{"formula": "H-containing C_Si complex near the SiO2/4H-SiC(11-20) interface", "case": "0.9 Å into the 4H-SiC from interface 1", "xc": "TASK", "remark": "one site in one model; the same calculation in HSE06 missed its lab check", "E_t − E_v (+1/-1), 4H-SiC [eV]": 1.16}